{"formula": "PbGaAlS₄", "sg": "P4/nbm", "xc": "MACE-MPA-0 (machine-learned potential)", "formation energy from the elements [eV per atom]": -0.80}
{"formula": "CoCuAl", "sg": "I4mm", "case": "uniaxial [110] strain of -3.6%", "xc": "HSE", "density of electronic states g(E) within roughly 0.2 eV on either side of the Fermi level [states/eV per atom]": 0.295, "average Fermi velocity [10⁵ m/s]": 6.719}
{"formula": "ordered CuNiAs₀.₅P₀.₅", "sg": "P4mm", "xc": "MS-PBEl", "remark": "doubtful: it includes the strain energy of another functional's geometry", "formation energy from the elements [eV per atom]": -0.17}
{"formula": "Hg3Zn3Se5Te", "sg": "P3m1", "xc": "GGA-PBEsol", "atomic volume [A^3/atom]": 26.5}